Calculated properties

| compound | space group | method | oxygen 2p occupation number per atom | occupied O 2p band center relative to the valence band maximum [eV] |
|---|---|---|---|---|
| KPd(SO4)2 | C2/m, monoclinic | r²SCAN | 4.8 | -3.67 |